Computed values

Q: What does PBEsol give for a Cd<sub>3</sub>ZnS<sub>2</sub>Te<sub>2</sub>(11-20) slab [P3m1] (film thickness 6.4 Å)?
A: The γ<sub>surf</sub> is 0.29 J/m².

Q: What does HSE12 give for the (11-20) surface of BaAg2 [P6/mmm] (14.4 Å film)?
A: The theoretical band gap E<sub>g</sub> is 0.00 eV.

Task: estimate the PBEsol result for the (001) surface of YbPtGe [Pnma] (7.4 Å film).
Answer: density of states within about 0.2 eV of the Fermi energy 2.115 states/eV per atom

Task: estimate the HSE06 result for a neutral Pt vacancy in Pt2AgGa2 [P4/mbm] (30-atom cell, from the pure elements) (remark: doubtful: it includes the strain energy of another functional's geometry).
Answer: E<sub>f</sub> 1.89 eV

Task: estimate the HSE12s result for a neutral hafnium-on-gold antisite (Hf<sub>Au</sub>) in Hf<sub>2</sub>ZrRhAu<sub>2</sub>Al<sub>3</sub> [Amm2] (36 atoms/cell).
Answer: density of states within about 0.4 eV of the Fermi energy 0.444 states/eV per atom

Task: estimate the HSE06 result for In<sub>4</sub>GaAs<sub>2</sub>Sb<sub>3</sub> [I-4m2].
Answer: theoretical E<sub>g</sub> (direct) 0.203 eV

Task: estimate the LDA result for triclinic RbSO4F [P-1] (remark: doubtful).
Answer: theoretical maximum gap around the Fermi energy 2.895 eV

Task: estimate the BEEF-vdW result for a neutral tungsten-on-chromium antisite (W<sub>Cr</sub>) (next to 8 Cr) in WCr<sub>3</sub> [Fm-3m] (32 atoms/cell).
Answer: spin polarization P close to the Fermi level -7.78 % and maximum site-projected spin moment 0.606 Bohr magnetons

Q: What does r2SCAN+D3(BJ) give for an isolated sheet of Bi<sub>2</sub>Sb<sub>2</sub>S<sub>3</sub>Te<sub>3</sub> [Pm] (number of layers: 2)?
A: The cleaving energy is 0.28 J/m².

Q: What does PBEsol give for Zn<sub>2</sub>Cd<sub>2</sub>SSe<sub>2</sub>Te [Amm2]?
A: The electron band mass is 0.07 m0.

Task: estimate the PBEsol result for a BaPdIn(010) slab [C2/m] (film thickness 7.1 Å).
Answer: theoretical band gap E<sub>g</sub> 0.00 eV

Task: estimate the HSE06 result for K substituting for Ba in Ba2Pt8As [Cm] (1 in 6).
Answer: substitution energy 2.57 eV

Q: What does PBEsol give for a Sc<sub>3</sub>Zn<sub>7</sub>Ga<sub>2</sub>(100) slab [C2/m] (film thickness 4.2 Å)?
A: The γ<sub>surf</sub> is 1.20 J/m².

Q: What does HSE06 give for tungsten incorporated on the silicon sublattice (W<sub>Si</sub>) in pentaniobium trisilicide [P6<sub>3</sub>/mcm] (1-in-12 replacement)?
A: The density of states within about 0.4 eV of the Fermi energy is 0.453 states/eV per atom.

Task: estimate the WC result for the (110) surface of LiTaCoGa [F-43m] (10.3 Å film).
Answer: vacuum work function 3.47 eV

Task: estimate the r2SCAN+rVV10 result for SrB2C2 [I4/mcm].
Answer: mean atomic volume 11.8 Å³/atom